Calculated properties

1. Cs3MnO4 (I-42m, No. 121), on the lattice of Cs3ReO4: PBEsol+SOC net spin moment 0.2 μB per atom
2. Pb2FeNbO6 (Fm-3m): MS0 (remark: not the ground state; doubtful) volume per atom 12 Å3/atom
3. C4H12Cl2CoN20 (P4nc), at 4 GPa: PET-OMat-S (machine-learned potential) frequency of the lowest Γ-point optical mode (negative values denote imaginary frequencies) 77.22 cm-1
4. NpPd2Si2 (I4/mmm, No. 139), +2.4% biaxial strain in the (110) plane: hybrid DFT (HSE06) (remark: not the ground state) volume per atom 18 Å3/atom
5. Cu3AgIn5 (I-4m2): DFT (r2SCAN) density of states within about 0.2 eV of the Fermi energy 0.306 states/eV per atom
6. bixbyite-type nickelic oxide: AM05 net spin moment 0.0 μB per atom
7. Pb2ZrSnO6 (Pm, No. 6): mBJ hole effective mass (harmonic mean over directions) 0.989 m₀
8. MgGaAlSe2TeS (P1, No. 1), P1 order with 50% unlike pairs: B1WC (remark: doubtful: it includes the strain energy of another functional's geometry) relative energy taking the P1 atomic ordering with 100% unlike-species pairs as zero 8.071 meV atom⁻¹
9. CdHg2ZnTe4 (R3m, No. 160): TM (remark: doubtful: the gap is so narrow that the bands may be crossed or inverted) calculated band-gap energy 0.1 eV
10. MnPd8 (I4/mmm, No. 139), -1% biaxial strain in the (110) plane: DFT (r2SCAN) ε⊥ (normal to the (110) plane) 1.360 %
11. Ag2UF8 (I4/mmm, No. 139): hybrid DFT (HSE06) volume per atom 17 Å3/atom
12. FeAu2In (Pmmm): hybrid DFT (HSE06) volume per atom 18 Å3/atom